compound & system & theory & remark & Bader charge of the reacting Si atom at the transition state [e] & Bader charge of the reacting F atom at the transition state [e] \\
\hline
α-quartz SiO2(10-10) with 7.6 vicinal silanols per nm² & etch step (*O)2SiF2 + HF(g) → (*O)SiF3 + *OH (HF breaking the Si-O back bond, with a neighbouring group of the surface as the proton's relay; once the site has reacted with 1 HF), 1.31 nm² cell & r2SCAN+rVV10 & charges from the smooth valence density & 3.29 & -0.84 \\